rev-vdW-DF2 on r²SCAN+rVV10 geometries run on vitreous GeO2, reaction Ge-O + CH3OH → Ge-OCH3 + H-O of one molecule with one Ge-O bond, one site chosen for a low-lying TS, d(Ge–O) = 1.75 Å, ∠Ge–O–Ge = 113°, 4 O on the attacked Ge, 2 Ge on the leaving O (remark: the same calculation in r2SCAN+rVV10 missed its lab check on reaction energies; a learned potential made the glass; the attacked bond doesn't fully break) finished: energy of reaction from the separated gas molecule and glass, negative when energetically favored = -0.66 eV